{"compound": "Sn-substituted GaSb (F-43m, Ga-site dopant fraction 6.25%, dopant concentration 1.1×10²¹ cm⁻³)", "system": "ordered neutral dopants, r2SCAN+rVV10 lattice parameters of the pristine host, spin-orbit coupling neglected", "method": "HSE06 on r2SCAN geometries", "remark": "not checked against measurements", "undoped-host L-valley offset EL − Ec [eV]": 0.178, "shift of the L-point conduction band valley relative to EC after doping [eV]": -0.001, "conduction valley offset ΔEΔ from the band edge at k/kX = 0.81 in the undoped crystal [eV]": 0.527, "doping-induced change in the Δ-valley energy (k = 0.81 ΓX) relative to the conduction band edge [eV]": -0.054}
{"compound": "O-substituted AlSb (F-43m, Sb-site dopant fraction 6.25%, dopant concentration 1.1×10²¹ cm⁻³)", "system": "neutral dopant superlattice, lattice fixed at the undoped r2SCAN+rVV10 value, 3m site, without SOC", "method": "TASK on r2SCAN geometries", "remark": "not checked against measurements", "undoped-host L-valley offset EL − Ec [eV]": 0.373, "conduction band energy at the Γ point with respect to the CBM in the pristine host [eV]": 0.956}
{"compound": "ZnTe (F-43m) with Al replacing 3.12% of the Zn atoms (5.6×10²⁰ cm⁻³)", "system": "ordered neutral dopants, r2SCAN+rVV10 lattice parameters of the pristine host, spin-orbit coupling neglected", "method": "LAK on r2SCAN geometries", "remark": "not checked against measurements", "undoped-host L-valley offset EL − Ec [eV]": 0.255, "shift of the L-point conduction band valley relative to EC after doping [eV]": 0.009}
{"compound": "AlSb (F-43m) with Si replacing 3.12% of the Sb atoms (5.4×10²⁰ cm⁻³)", "system": "ordered neutral dopants, r2SCAN+rVV10 lattice parameters of the pristine host, spin-orbit coupling neglected", "method": "HSE06 on r2SCAN geometries", "remark": "not checked against measurements", "undoped-host L-valley offset EL − Ec [eV]": 0.191, "shift of the L-point conduction band valley relative to EC after doping [eV]": 0.000, "conduction band energy at the Γ point with respect to the CBM in the pristine host [eV]": 0.527, "doping shift ΔEΓ − ΔEc of the CB valley at Γ relative to the band edge [eV]": -0.003}
{"compound": "AlSb (F-43m) with Be replacing 3.12% of the Al atoms (5.4×10²⁰ cm⁻³)", "system": "ordered neutral dopants, r2SCAN+rVV10 lattice parameters of the pristine host, spin-orbit coupling neglected", "method": "TASK on r2SCAN geometries", "remark": "not checked against measurements", "undoped-host L-valley offset EL − Ec [eV]": 0.373, "shift of the L-point conduction band valley relative to EC after doping [eV]": -0.009, "conduction band energy at the Γ point with respect to the CBM in the pristine host [eV]": 0.956, "doping shift ΔEΓ − ΔEc of the CB valley at Γ relative to the band edge [eV]": -0.020}
{"compound": "S-substituted SiGe (F-43m, Si-site dopant fraction 6.25%, dopant concentration 1.5×10²¹ cm⁻³)", "system": "chemically ordered alloy, ordered neutral dopants, lattice constants fixed at pristine r2SCAN values, dopant site symmetry -43m, SOC neglected", "method": "DFT-r2SCAN", "remark": "not checked against measurements; another form is close in energy, and other methods may prefer it; its carriers are neither clearly free nor bound", "undoped-host L-valley offset EL − Ec [eV]": 0.421}